Computed values

4H-SiC (space group P63mc), O on C's site next to a vacancy of C, 4H polytype, charge -1, spin 1/2, on the hexagonal site of C and the quasi-cubic site of C, about Cs symmetry, nucleus: Si with 3 C at 1.90 to 1.97 Å and 1 Si at 2.42 Å, 2.42 Å from the atom with the most spin, mean of 2 alike | DD-PBE0 on HSE06 geometries | ∫(ρ↑ − ρ↓) dV over the atom's Voronoi cell 0.110 electrons
(100) surface of Si0.5Ge0.5 in the 2×1 reconstruction with one Cl at each end of every dimer, etch step Cl2(g) → Cl (on the site's neighbour Ge and the site's own Ge) + Cl (on the site's own Ge), with the surface's Ge-Ge parted (the first reaction of Cl2 near the Ge-Si back bond of (*Ge)(*Si)GeCl2; once the site has reacted with 1 Cl2), at a site with one Ge that starts bonded to Cl at 2.18, Cl at 2.27, Si at 2.44 and Ge at 2.52 Å, 1.22 nm² cell | transition-state theory on HSE06-D3(BJ)//r2SCAN+rVV10 (remark: r2SCAN+rVV10 missed its lab check on barriers; another bond may react more easily; includes the strain of a crowded layer; one random arrangement of the alloy) | log10 of the reaction rate per free site in s⁻¹ from the gas phase at 1 Torr and 25 °C -6.7 | log10 of the reaction rate per free site in s⁻¹ from the gas phase at 1 Torr and 250 °C -2.9 | log10 of the reaction rate per free site in s⁻¹ from the gas phase at 1 Torr and 600 °C -0.6 | log10 of the rate constant in s⁻¹ for reaction from the adsorbed state at 25 °C 0.1 | log10 of the rate constant in s⁻¹ for reaction from the adsorbed state at 250 °C 5.1
Al(C2H5)2(CH3O) on Al-terminated Al3Ta(110) | RPBE//rev-vdW-DF2 (remark: the same calculation in rev-vdW-DF2 missed its lab check on binding energies; some starts fell apart, so it may be short-lived) | ΔG_ads (harmonic approximation, 200 °C, 10 Pa) 0.65 eV | ΔG_ads (harmonic approximation, 300 °C, 10 Pa) 0.95 eV | ΔG_ads (harmonic approximation, 400 °C, 10 Pa) 1.25 eV
aqueous half-reaction [RuO2F(OH)(H2O)] + H2O + 2 H⁺ + 2 e⁻ ⇌ [RuF(OH)3(H2O)2] | LC-ωPBE-D3(BJ)/SMD//B3LYP-D4 with no outer waters (remark: the same calculation in ωB97M-V/SMD missed its lab check; the method's mean absolute error on like measurements is 0.44 V) | standard electrode potential vs SHE 1.34 V
wurtzite ZnO, Si incorporated on the Zn sublattice, BTE-RTA, T = 300 K, q = +2, n_def = 1e20 cm⁻³, carrier-phonon scattering not included | r2SCAN + T-matrix and Boltzmann transport (remark: this method missed its lab check on dopants that give free carriers; the defect's scattering is probably a little low) | 50% accumulation frequency of the lattice thermal conductivity 1.9 THz | phonon mean free path Λ corresponding to a normalized cumulative thermal conductivity of 50% 130 nm
adsorbate-free Cu(111) surface, ordered monolayer of the thiol C10H5F17S (R-SH → RS* + ½ H2, R = 1H,1H,2H,2H-perfluorodecyl) | BEEF-vdW on rev-vdW-DF2 geometries (remark: not checked against measurements; without the metal adatoms that real thiolates bind; a small difference, which magnifies errors) | grafting energy per additional molecule between grafting densities of 2.60 and 3.04 nm⁻² (negative = favourable) -3.4 eV | grafting energy per additional molecule between grafting densities of 3.04 and 3.64 nm⁻² (negative = favourable) -1.6 eV
bare Ru(0001) vs. a-HfO2 (6.7 OH/nm²), initial uptake of (cyclopentadienyl)tris(dimethylamido)hafnium after the inhibitor butanoic acid (100 Pa; a layer with a one-molecule gap in each cell wherever it stays), precursor partial pressure 10 Pa | transition-state theory on r2SCAN+rVV10 (no better than guessing on published processes) (remark: this method missed its lab check on sticking probabilities; first steps on ideal surfaces, not a film's selectivity; one patch of a glass that a learned potential made; this approach missed its lab check on selectivity; uptake on HfO2 is rough; uptake on Ru(0001) may be too low) | log10 of the ratio of the uptake rate on Ru(0001) to that on HfO2 at 150 °C -41.4 | log10 of the ratio of the uptake rate on Ru(0001) to that on HfO2 at 250 °C -33.9
IrAl (space group Pm-3m, No. 221), free-standing 0.96 nm diameter [111] nanowire, 28-atom Al14Ir14 repeat unit, axial transport at 300 K | PBEsol + non-self-consistent spin-orbit coupling on rescaled r2SCAN geometries (remark: not checked against measurements; functionals differ widely on its moments; the k-mesh may miscount a channel) | G_ball 2.85 G₀ | ballistic conductance per unit cross-sectional area 0.305 ×10¹⁵ S/m² | (G_bal/A)/(G_bal/A)_bulk 0.983 | σ/σ_bulk (same constant τ) 0.322
SiMe3(OH) adsorbed on hydroxylated α-Al2O3(0001), with 15.3 bridging OH per nm², coverage 0.73 per nm², intact | ωB97M-V//r2SCAN+rVV10 (remark: not checked against measurements) | adsorbate binding energy E_b (more negative = stronger binding) -0.91 eV
A-La2O3, complex of H in an interstitial position and H in an interstitial position, charge +2, at a 4-fold site of O, C1 but nearly Cs symmetry, local vibrational mode: the 2nd highest of 6, shared by the defect's H and H | HSE06 at r2SCAN's lattice | mode frequency (harmonic) 3219 cm-1
CH2NH* dissociation into CH2* and NH* on Ru(10-11) | r2SCAN+rVV10//rev-vdW-DF2 (remark: the same calculation in rev-vdW-DF2 missed its lab check) | reaction barrier measured from the adsorbed reactant 1.26 eV | apparent activation energy relative to the gas-phase reactant -1.43 eV
otherwise clean Si(001)-2×1, strained by −3.0% in its plane, reaction SiH2* → SiH* + H* (decomposition of an adsorbed fragment; the group's H moves to a surface Si atom that is bonded to its site) bridging neighbouring atoms of two dimers in one row (Si and Si), 2.22 nm² cell | r2SCAN+rVV10 | TS distance between the H and Si atoms that become bonded 1.71 Å | R(Si-H) in the transition-state geometry, bond broken 1.79 Å | lower bound on the TS imaginary frequency 219 cm-1
tetragonal (P42/nmc) phase of ZrO2 doped with Sc on 6.25% of cation sites, with 1.56% of the O sites vacant for charge compensation, Zr30Sc2O63 SQS supercell, one configuration, matched to the polar phase's (001) plane at -2% biaxial strain, own lowest-energy orientation | DFT (LDA) (remark: not checked against measurements) | tr(ε_∞)/3 5.56
InGaZnO4 (amorphous), In atom (neighbours O at 2.00, 2.13 and 2.15 Å; H at 1.73 Å; nearest metal Zn at 3.29 Å; 1.73 Å from the defect) at an O vacancy holding one H (charge -1; as H on metal; the missing O was bonded to 3 In and 1 Zn; nearest metals Zn at 1.5 Å, Zn at 1.7 Å, Zn at 1.8 Å, Zn at 2.4 Å and Zn at 3.2 Å) | r2SCAN ΔSCF (remark: not checked against measurements; a learned potential made the glass; metals trap two of the electrons, and in HSE06 such forms are almost never as stable as charge +1; includes a lasting rearrangement of the glass; without the cell's charged background, about 0.2 eV higher per unit of positive charge) | ΔE_B(In 3d) with respect to the pristine-film In average -0.14 eV
TaCoB2 (space group Pnma, No. 62), relaxed using the r2SCAN functional, b the shortest axis and c the longest | HSE06 + Boltzmann transport with a constant mean free path (remark: not checked against measurements) | transverse orbital magnetoresistance ratio averaged over three axes for field times mean free path of 100 T nm 3.0 % | transverse orbital magnetoresistance ratio averaged over three axes for field times mean free path of 1000 T nm 97 % | longitudinal Lorentz-force magnetoresistance Δρ/ρ_0 (three-axis mean, B × mean free path = 100 T nm) 0.93 % | longitudinal Lorentz-force magnetoresistance Δρ/ρ_0 (three-axis mean, B × mean free path = 1000 T nm) 17 %
HfCl4 on rutile-phase SnO2(110) bearing 4.7 singly coordinated OH and 4.7 bridging OH per nm², molecularly adsorbed at 0.78 per nm² | RPBE-D3//r2SCAN+rVV10 (remark: not checked against measurements; depends on the slab's thickness) | adsorbate binding energy E_b (more negative = stronger binding) -1.28 eV